Compound  Space group  Case  Theory  Remark  Result  experiment
cubic Zn4FeHf  No. 216  -  r2SCAN  -  computed smallest valence-to-conduction band gap at the same k-point 0.612 eV  -
tetragonal ordered Hf0.5Ti0.5O2  No. 115  constrained to the HfSnO4 lattice  PBE0  -  computed band gap 4.42 eV  Hf0.5Ti0.5O2 (orthorhombic, Pbcn): optical gap 3.42 eV (nanostructure, nanocrystalline sputtered film, allowed indirect transition, optical transmission)
Co5AlCu  I4mm  -  EAM (force field)  doubtful: it relaxed to a cell whose proportions differ from the given one's by over 8%  minimum optical phonon frequency ω_min at the Γ point (imaginary modes negative) 75.22 cm^-1  -
orthorhombic PbV3C  No. 63  constrained to the V3GeC lattice  vdW-DF-C09  -  density of states within about 0.2 eV of the Fermi energy 0.684 states/eV per atom  -